DFT results

wurtzite MgSe, (10$\bar{1}$0) biaxial strain, ε = -3% | BLYP (remark: without LO-TO splitting) | highest zone-center phonon frequency: 288 cm-1
BaAg2SnS4 (I222), -1.2% uniaxial strain along [010] | MACE-MPA-0 (machine-learned potential) (remark: without LO-TO splitting) | highest zone-center phonon frequency: 323 cm-1
FeGa (#221), cell parameters taken from FeAl | PBEsol (remark: without LO-TO splitting) | highest zone-center phonon frequency: 271 cm-1
WO$_{3}$ (#113), (001) biaxial strain, ε = +1.5% | PBEsol (remark: without LO-TO splitting) | highest zone-center phonon frequency: 1025 cm-1
Y2Fe4Si3Ge (Amm2), -1.2% biaxial strain in the (001) plane | PBEsol (remark: without LO-TO splitting) | highest zone-center phonon frequency: 438 cm-1
CsCu$_{2}$BiCl$_{6}$ (#148), [0001] axis strained uniaxially by -2% | PBEsol (remark: without LO-TO splitting) | highest zone-center phonon frequency: 280 cm-1
HfZrSnSe$_{6}$ (#149), (0001) biaxial strain, ε = -1.5% | r2SCAN+D3(BJ) (remark: without LO-TO splitting) | highest zone-center phonon frequency: 250 cm-1
GaAlB3N5 (R3m), at 20 GPa | PBEsol (remark: without LO-TO splitting) | highest zone-center phonon frequency: 1284 cm-1
AlGa3N2P2 (P3m1), on the lattice of AlGa3N2As2 | MACE-MPA-0 (machine-learned potential) (remark: without LO-TO splitting) | highest zone-center phonon frequency: 482 cm-1
NbIrSi (#216) | r²SCAN (remark: without LO-TO splitting) | highest zone-center phonon frequency: 286 cm-1
NaBiSe2 (R-3m) | PBEsol (remark: without LO-TO splitting) | highest zone-center phonon frequency: 166 cm-1
AlB$_{4}$N$_{5}$ (#82), (001) biaxial strain, ε = +3% | PBEsol (remark: without LO-TO splitting) | highest zone-center phonon frequency: 990 cm-1